Na6CoBr6Cl2 (R-3m)
functional: r2SCAN+U+rVV10
nearest-neighbour Co–Br distance: 2.64 Å
nearest-neighbour Na–Cl distance: 2.87 Å

NaLa2PaN4 (Fmm2)
functional: r²SCAN
nearest-neighbour Pa–N distance: 2.20 Å
nearest-neighbour Na–N distance: 2.52 Å
nearest-neighbour La–N distance: 2.57 Å

Mg3NbRh4 (I4/mmm)
functional: r²SCAN
nearest-neighbour Mg–Rh distance: 2.67 Å
nearest-neighbour Nb–Rh distance: 2.67 Å

ZrTaCo (Fmmm)
functional: r²SCAN
Co–Co nearest-neighbor distance: 2.59 Å
nearest-neighbour Ta–Co distance: 2.61 Å
nearest-neighbour Zr–Co distance: 2.69 Å

Pb9As4S15 (R3m)
functional: r2SCAN+rVV10
nearest-neighbour As–S distance: 2.25 Å
nearest-neighbour Pb–S distance: 2.79 Å

MgCoGa (I4mm)
functional: r²SCAN
nearest-neighbour Co–Ga distance: 2.46 Å
nearest-neighbour Mg–Co distance: 2.70 Å

TaVGe (P4/nmm)
functional: r²SCAN
V–V nearest-neighbor distance: 2.54 Å
nearest-neighbour V–Ge distance: 2.56 Å
nearest-neighbour Ta–Ge distance: 2.64 Å

ZrCo8Zn3 (P3m1)
functional: r²SCAN
Co–Co nearest-neighbor distance: 2.31 Å
nearest-neighbour Co–Zn distance: 2.68 Å
nearest-neighbour Zr–Co distance: 2.79 Å

SrPbHgCl6 (P-31c)
functional: r2SCAN+rVV10
nearest-neighbour Hg–Cl distance: 2.68 Å
nearest-neighbour Sr–Cl distance: 2.88 Å
nearest-neighbour Pb–Cl distance: 2.89 Å

NbVW (Cmme)
functional: r²SCAN
V–V nearest-neighbor distance: 2.51 Å
nearest-neighbour V–W distance: 2.62 Å
Nb–Nb nearest-neighbor distance: 2.74 Å

CoRhPd4 (C2/m)
functional: r²SCAN
Co–Co nearest-neighbor distance: 2.57 Å
nearest-neighbour Co–Pd distance: 2.60 Å
Pd–Pd nearest-neighbor distance: 2.65 Å
nearest-neighbour Rh–Pd distance: 2.72 Å

Tl5AgI4Br2 (Amm2)
functional: r2SCAN+rVV10
nearest-neighbour Ag–I distance: 2.83 Å
nearest-neighbour Tl–Br distance: 3.20 Å